Simulation summary

When rutile titanium dioxide [P4₂/mnm, no. 136] is calculated with M05, the calculated maximum gap around the Fermi energy is 4.223 eV and the calculated HOMO-LUMO energy gap ΔE_HL is 4.223 eV. Experimentally, it has a band gap of 2.9 eV (rutile, indirect).
We ran HSE on a neutral native Cs interstitial in CsYCdBr₆ [P312, no. 149] (27-atom cell) and found that its calculated maximum gap around the Fermi energy is 3.237 eV, its calculated HOMO-LUMO energy gap ΔE_HL is 0.954 eV, its cell spin magnetic moment is 1 Bohr magnetons and its maximum atom-resolved spin moment is 0.359 Bohr magnetons.